monoclinic hafnium oxide (#14), (C_O + Zr_Hf) complex, charge +3, spin 1/2, on the O site with 3 Hf at a mean 2.08 Å, about C1 symmetry, nucleus: O with 1 C at 1.40 Å and 3 Hf at 2.19 to 2.60 Å, 1.4 Å from the atom with the most spin by HSE06 -> net p spin on the atom (in its PAW sphere) 0.060 electrons